CuHfF₆ (Fm-3m) was studied in r²SCAN, where its size of the spin moment per copper atom with spin-orbit interaction included equals 0.82 μ_B and its net spin moment with SOC equals 1.00 μB per formula unit.

Within r²SCAN, MnRhPt6 (P4/mmm) is found to have a size of the spin moment per manganese atom with spin-orbit interaction included of 4.09 μ_B and a size of the spin moment per rhodium atom with spin-orbit interaction included of 0.89 μ_B.

RhPd₃Pt₃ (R-3) was studied in r²SCAN, where its size of the spin moment per rhodium atom with spin-orbit interaction included equals 1.14 μ_B, its size of the spin moment per palladium atom with spin-orbit interaction included equals 0.33 μ_B, its size of the spin moment per platinum atom with spin-orbit interaction included equals 0.37 μ_B and its net spin moment with SOC equals 3.13 μB per formula unit.

Fr₂TcF₆ (P-3m1) was studied in r²SCAN, where its size of the spin moment per technetium atom with spin-orbit interaction included equals 1.73 μ_B.

PdCrTeO₆ (P4₂nm) was studied in r²SCAN, where its size of the spin moment per chromium atom with spin-orbit interaction included equals 2.36 μ_B and its net spin moment with SOC equals 0.75 μB per formula unit.

Zr₃Co₈Pt (R3m) was studied in r²SCAN, where its size of the spin moment per zirconium atom with spin-orbit interaction included equals 0.35 μ_B and its net spin moment with SOC equals 10.35 μB per formula unit.

PbMn₃(CO₃)₄ (R32) was studied in r²SCAN+U, where its size of the spin moment per manganese atom with spin-orbit interaction included equals 4.24 μ_B.

Within r²SCAN, TaMn₂Ga₅ (I4/mmm) is found to have a size of the spin moment per manganese atom with spin-orbit interaction included of 3.12 μ_B and a net spin moment with SOC of 5.90 μB per formula unit.

Within r²SCAN, NpIr₃B₂ (P6/mmm) is found to have a size of the spin moment per neptunium atom with spin-orbit interaction included of 3.45 μ_B and a net spin moment with SOC of 3.56 μB per formula unit.

Ni₂ScSnO₆ (R3) was studied in r²SCAN+U, where its size of the spin moment per nickel atom with spin-orbit interaction included equals 1.46 μ_B and its net spin moment with SOC equals 3.00 μB per formula unit.

UHSeS (R3m) was studied in r²SCAN+rVV10, where its size of the spin moment per uranium atom with spin-orbit interaction included equals 0.87 μ_B and its net spin moment with SOC equals 0.94 μB per formula unit.

Within r²SCAN+rVV10, Ta₂VSe₂S₄ (R3m) is found to have a size of the spin moment per tantalum atom with spin-orbit interaction included of 0.28 μ_B, a size of the spin moment per vanadium atom with spin-orbit interaction included of 1.04 μ_B and a net spin moment with SOC of 2.24 μB per formula unit.

cubic Laves phase PuIr₂ was studied in r²SCAN, where its size of the spin moment per plutonium atom with spin-orbit interaction included equals 4.42 μ_B.

Within r²SCAN+U, MnPtF₆ (R-3) is found to have a size of the spin moment per manganese atom with spin-orbit interaction included of 4.20 μ_B.

Within r²SCAN, AmP₂O₇ (Pca2₁) is found to have a size of the spin moment per americium atom with spin-orbit interaction included of 4.40 μ_B and a net spin moment with SOC of 4.83 μB per formula unit.

Within r²SCAN, PbTcO₄ (P2₁/c) is found to have a size of the spin moment per technetium atom with spin-orbit interaction included of 0.41 μ_B and a net spin moment with SOC of 0.98 μB per formula unit.

PbCrPaO₆ (P312) was studied in r²SCAN, where its size of the spin moment per chromium atom with spin-orbit interaction included equals 2.39 μ_B.

ReH₆Cl₁₂ (P-1) was studied in r²SCAN+rVV10, where its size of the spin moment per rhenium atom with spin-orbit interaction included equals 0.57 μ_B and its net spin moment with SOC equals 0.95 μB per formula unit.

Within r²SCAN+U, In₂UCl₆ (P2₁/c) is found to have a size of the spin moment per uranium atom with spin-orbit interaction included of 1.78 μ_B and a net spin moment with SOC of 1.90 μB per formula unit.

Within r²SCAN, V₅Ni₄Pt (P4/mmm) is found to have a size of the spin moment per vanadium atom with spin-orbit interaction included of 0.71 μ_B.

Within r²SCAN+U, MnSc2TeO8 (Cmmm) is found to have a size of the spin moment per manganese atom with spin-orbit interaction included of 2.64 μ_B.

Within r²SCAN, Li₃Pu₃SnS₈ (R-3m) is found to have a size of the spin moment per plutonium atom with spin-orbit interaction included of 4.50 μ_B and a net spin moment with SOC of 14.45 μB per formula unit.

Within r²SCAN+U, UCmO4 (R-3m) is found to have a size of the spin moment per uranium atom with spin-orbit interaction included of 0.81 μ_B and a Cm-site μ_spin magnitude (incl. SO coupling) of 6.27 μ_B.

TlVI₃ (C2/c) was studied in r²SCAN+U+rVV10, where its size of the spin moment per vanadium atom with spin-orbit interaction included equals 2.65 μ_B.

Within r²SCAN, rock-salt neptunium phosphide is found to have a size of the spin moment per neptunium atom with spin-orbit interaction included of 3.33 μ_B and a net spin moment with SOC of 3.68 μB per formula unit.

Within r²SCAN+rVV10, Na₂Cu₂UTe₄ (C2/m) is found to have a size of the spin moment per uranium atom with spin-orbit interaction included of 2.06 μ_B.

CaCrOsP2 (I-4m2) was studied in r²SCAN, where its size of the spin moment per chromium atom with spin-orbit interaction included equals 2.48 μ_B and its net spin moment with SOC equals 2.69 μB per formula unit.

Within r²SCAN+U, Ba₂NiOsO₆ (Fm-3m) is found to have a size of the spin moment per nickel atom with spin-orbit interaction included of 1.75 μ_B, a size of the spin moment per osmium atom with spin-orbit interaction included of 0.87 μ_B and a net spin moment with SOC of 3.91 μB per formula unit.

KBa₃IrO₆ (R-3c) was studied in r²SCAN, where its size of the spin moment per iridium atom with spin-orbit interaction included equals 0.73 μ_B.

Within r²SCAN, Ti₂PtIn (P4/mmm) is found to have a size of the spin moment per titanium atom with spin-orbit interaction included of 0.76 μ_B.

NaLiUBr6 (P-31c) was studied in r²SCAN+U, where its size of the spin moment per uranium atom with spin-orbit interaction included equals 1.85 μ_B and its net spin moment with SOC equals 1.90 μB per formula unit.

Within r²SCAN, NaNp₂F₈ (P-1) is found to have a size of the spin moment per neptunium atom with spin-orbit interaction included of 2.92 μ_B and a net spin moment with SOC of 6.74 μB per formula unit.